Formula & System & Functional & Remark & Result \\
\hline
an O vacancy with 2 N in place of 2 O beside it near the interface of amorphous La2O3 on amorphous SiO2 & 1.8 Å into the amorphous La2O3 from interface 1 & r2SCAN & one site in one model; a metastable level in HSE06; involves a charge at which two N have bonded as N2 or its anion; the defect moves or rebonds away from this site; includes a wider rearrangement of the stack; the same calculation in HSE06 missed its lab check & +1/0 CTL referenced to the VBM of amorphous La2O3 1.81 eV \\
interstitial H near the a-La2O3/a-HfO2 interface & on the a-La2O3 side, 1.2 Å from interface 1, bonds: 1 O at charge +1, 3 La at charge -1 & HISS & one site in one model; includes a wider rearrangement of the stack; not converged with the cell's size; the same calculation in HSE06 missed its lab check & +1/-1 CTL referenced to the VBM of amorphous La2O3 3.55 eV \\